First-principles data

HfTa2TiSe8, substitutional P impurity at the Se site (site 1 of 8) in a sheet, substituted fraction x = 1/32 by DFT-r2SCAN (remark: doubtful: the cells may differ in a second way, such as a distortion that only some of them made, so their differences needn't come from the stated change) → work function 5.23 eV
TaSn2 (Fddd), (010) surface, 7.3 Å film by r2SCAN+SOC → work function 4.18 eV
Ti2SiAsTe2, neutral As-on-Ti antisite defect in a sheet, simulation box of 24 atoms by DFT (LDA) (remark: doubtful) → work function 4.76 eV
ScGeO (P4/nmm), (100) surface, 3.7 Å film by DFT-r2SCAN → work function 4.24 eV
(110) NbAlC surface (P4/nmm), d_slab = 6.6 Å by DFT-PBEsol → work function 3.80 eV
HfZr5Ru4 (P4/mmm), (110) surface, 4.6 Å film by r2SCAN+SOC → work function 3.89 eV
Na6CdGe2 (C2/m), (010) surface, 10.4 Å film by DFT-HSE06 → work function 3.23 eV
(100) UPTe surface (I4/mmm), d_slab = 4.0 Å by DFT-r2SCAN → work function 4.72 eV